Computed values

crystal & system & theory & remark & ICOHP(N-W), mean for added N bonded to 3 W [eV] & average covalent bond order ICOBI between N and W for newly added N bonded to 3 W \\
\hline
N adsorbed on clean W(110), coverage 3.5 nm⁻² & 0.85 nm² cell & r2SCAN+rVV10 & from a provisional projection & -5.26 & 0.74 \\